Ir2Co4AlGa5 (I4/mmm) by DFT (r2SCAN) -> DOS within ~0.4 eV of E_F 0.349 states/eV per atom, spin polarisation in the vicinity of the Fermi level 19.99 %, maximum atom-resolved spin moment 0.711 μB
Lu₂NO (R3̄m) by DFT (r2SCAN) -> electron-phonon resistivity at 300 K 13.8 μΩ-cm